{"compound": "tetragonal Co4Rh", "space_group": "I4/mmm", "system": "(110) surface plane, t_film = 3.6 Å", "method": "MACE-MPA-0 (machine-learned potential)", "surface energy [J/m^2]": 2.40}
{"compound": "Sr2CaPd3Sb4", "space_group": "P-4m2", "system": "neutral Sb-on-Pd antisite (5-fold site), 30-atom cell, from the pure elements", "method": "SOGGA11", "remark": "doubtful: it includes the strain energy of another functional's geometry", "formation energy E_f [eV]": 2.54}
{"compound": "tetragonal Al2CuMo5", "space_group": "P-4m2", "system": "neutral Cu_Al defect, 32-atom cell, chemical potentials of the pure elements", "method": "DFT-PBEsol", "formation energy E_f [eV]": 1.16}
{"compound": "monoclinic AlScY2O6", "space_group": "P21/c", "system": "(010) surface plane, t_film = 11.1 Å", "method": "hybrid DFT (HSE06)", "E_vac − E_VBM [eV]": 7.03}
{"compound": "rhombohedral ZnBa3O4", "space_group": "R-3c", "system": "neutral Ba_Zn defect, 32-atom cell, chemical potentials of the pure elements", "method": "DFT-PBEsol", "formation energy E_f [eV]": -0.04}
{"compound": "monoclinic ordered W0.25Mo0.75S0.5Te1.5", "space_group": "Pm", "system": "neutral v_Te defect (site 1 of 6), calculated in a cell of 24 atoms", "method": "DFT (LDA)", "near-Fermi-level density of states (DOS, window half-width ≈ 0.4 eV) [states/eV per atom]": 0.447}
{"compound": "rhombohedral AlCu5Co", "space_group": "R3m", "method": "DFT (r2SCAN)", "magnetic moment per atom [μB/atom]": 0.27}
{"compound": "tetragonal AlMg2Ca3", "space_group": "P4/mmm", "method": "PET-MAD-S 1.6 (machine-learned potential)", "elastic stiffness coefficient c44 [GPa]": 33.54, "VRH Poisson's ratio": 0.245, "longitudinal sound velocity vl (polycrystalline) [km/s]": 5.332, "shear sound speed (polycrystalline) [km/s]": 3.100, "Debye temperature ΘD from the average sound velocity [K]": 331.1}
{"compound": "Ti3Fe", "space_group": "Pm-3n", "method": "DFT-PBEsol", "formation enthalpy [eV/atom]": -0.07}
{"compound": "tetragonal Ru2YGe2", "space_group": "I4/mmm", "system": "Sb_Ge defect, sublattice concentration 1/10", "method": "optPBE-vdW", "remark": "doubtful: it includes the strain energy of another functional's geometry", "substitution energy E_sub [eV]": 0.68}
{"compound": "monoclinic Pt7Ru5", "space_group": "Cm", "system": "neutral v_Ru defect (site 1 of 5), supercell of 36 atoms, under platinum-rich conditions", "method": "DFT-PBEsol", "formation energy E_f [eV]": 1.17}
{"compound": "tetragonal MoZr5", "space_group": "P4/mmm", "system": "(110) surface plane, t_film = 9.3 Å", "method": "DFT-PBEsol", "near-Fermi-level density of states (DOS, window half-width ≈ 0.2 eV) [states/eV per atom]": 1.515}
{"compound": "rhombohedral ordered Hf0.125Zr0.375Ti0.5N", "space_group": "R3m", "system": "vanadium-for-titanium substitution (site 3 of 4), 25% V-doped", "method": "hybrid DFT (HSE06)", "near-Fermi-level density of states (DOS, window half-width ≈ 0.4 eV) [states/eV per atom]": 0.332}
{"compound": "BaCa4Zn", "space_group": "P4/mmm", "system": "(110) surface, 8.1 Å film", "method": "DFT-PBEsol", "remark": "doubtful", "near-Fermi-level density of states (DOS, window half-width ≈ 0.2 eV) [states/eV per atom]": 1.268}
{"compound": "monoclinic NiPSe3", "space_group": "C2/m", "method": "r2SCAN+rVV10", "remark": "not the ground state", "mean spacing of neighbouring layers [Å]": 6.604}
{"compound": "rhombohedral Ir3Fe2", "space_group": "R-3m", "method": "DFT-PBEsol", "near-Fermi-level density of states (DOS, window half-width ≈ 0.2 eV) [states/eV per atom]": 1.097, "spin polarization near the Fermi level [%]": 7.13, "maximum atom-resolved spin moment [Bohr magnetons]": 2.337}
{"compound": "Ca3Cu6As3Sb2P", "space_group": "P31m", "method": "AM05", "remark": "doubtful: it includes the strain energy of another functional's geometry", "formation enthalpy [eV/atom]": -0.37}
{"compound": "orthorhombic Sr3NaSb2H", "space_group": "Immm", "system": "(010) surface plane, t_film = 12.2 Å", "method": "hybrid DFT (HSE06)", "E_vac − E_VBM [eV]": 2.68}
{"compound": "rhombohedral IrBa3NaO6", "space_group": "R-3c", "system": "neutral v_Ba defect, calculated in a cell of 44 atoms", "method": "DFT (r2SCAN)", "remark": "doubtful: two programs disagree under PBEsol", "near-Fermi-level density of states (DOS, window half-width ≈ 0.4 eV) [states/eV per atom]": 0.241, "total spin magnetic moment of the cell [Bohr magnetons]": 10, "maximum atom-resolved spin moment [Bohr magnetons]": 1.196}
{"compound": "CaCuBi2", "space_group": "P4/nmm", "system": "Sb substituting for Bi (8-fold site), 1 in 16", "method": "HSEsol", "remark": "doubtful", "near-Fermi-level density of states (DOS, window half-width ≈ 0.4 eV) [states/eV per atom]": 0.364}
{"compound": "monoclinic Al4NAs3", "space_group": "C2", "system": "neutral v_As defect (site 1 of 2), 48-atom cell, chemical potentials of the pure elements", "method": "DFT (LDA)", "remark": "doubtful: it includes the strain energy of another functional's geometry", "formation energy E_f [eV]": 1.77}
{"compound": "monoclinic ordered CdS0.4Se0.6", "space_group": "Cm", "system": "neutral v_Se defect (site 1 of 3), 30-atom cell, chemical potentials of the pure elements", "method": "hybrid DFT (HSE06)", "formation energy E_f [eV]": 3.06}
{"compound": "ScNbPd14", "space_group": "P4/mmm", "system": "neutral Pd vacancy (site 1 of 5), 32-atom cell", "method": "DFT (r2SCAN)", "mean outward NN displacement Δr around the defect [Å]": -0.014, "maximum host-atom displacement Δr_max [Å]": 0.024}
{"compound": "PtPd9Ag2", "space_group": "P4/mmm", "system": "Zn substituting for Ag, 1 in 4", "method": "DFT-PBEsol", "substitution energy E_sub [eV]": -1.29}